DFT results

Crystal, Space group, System, Functional, Calculated bandgap energy [eV]
Al6Co2IrRh2Ru, "Pmm2, No. 25", Pmm2 order with 50% unlike pairs, HSE06, 0.00